First-principles data

crystal  system  functional  remark  electron affinity (EA) [eV]
TeI  sheet, +1.5% biaxial strain in its plane  PBE+D3  -  4.35
Mo$_{3}$SSe$_{5}$  sheet  r2SCAN  doubtful  3.97
SnPbSSe  sheet, +0.75% biaxial strain in its plane  LDA  doubtful  3.71
Sn4S5Se3  sheet  HSE06@PBE  doubtful  4.90
TlGaTe$_{2}$  sheet, +1.5% uniaxial strain in its plane, at right angles to a shortest lattice vector  PBE  doubtful  4.07
InSe  sheet, +1% uniaxial strain along a shortest lattice vector  HSE06  -  3.42
PbO  sheet  HSE06  -  2.04
SnCdSe$_{2}$  sheet  r2SCAN+D3(BJ)  doubtful  3.90
HfSSe  sheet  r2SCAN  doubtful  4.91
HfS$_{2}$  sheet  revPBE  -  5.07
ordered AlSe$_{0.5}$S$_{0.5}$  sheet  PBE+D3(BJ)  doubtful  4.01
Mo2S3Se  sheet, +0.5% biaxial strain in its plane  LDA  doubtful  4.16
ordered W$_{0.5}$Mo$_{0.5}$S$_{2}$  sheet, -1% biaxial strain in its plane  HSE06  -  3.84
MoS$_{2}$  sheet, -1% uniaxial strain along a shortest lattice vector  PBE+SOC  -  4.25
ScTeCl  sheet, on the lattice of GaTeCl  HSE06  -  4.91
YTe$_{2}$I$_{2}$  sheet  r2SCAN  -  4.55
Hf3S4Se2  sheet  PBEsol  -  5.05
NiClI  sheet  r2SCAN  doubtful  5.37
ordered Bi$_{2}$Te$_{1.5}$Se$_{1.5}$  sheet, +1.5% biaxial strain in its plane  PBE  -  4.98
SnSb$_{2}$S$_{2}$Te$_{2}$  sheet, +1% biaxial strain in its plane  rSCAN  doubtful  4.97
WMoS$_{2}$Se$_{2}$  sheet, +0.8% biaxial strain in its plane  PBE  -  3.99
ordered GeSe$_{0.5}$Te$_{0.5}$  sheet, +1% uniaxial strain in its plane, at right angles to a shortest lattice vector  r2SCAN+rVV10  -  3.63
TiPtS$_{2}$Se$_{2}$  sheet, on the lattice of SnPtS2Se2  WC  doubtful  5.27
ordered Cd$_{0.5}$Zn$_{0.5}$Cl$_{2}$  sheet  rev-vdW-DF2  -  4.09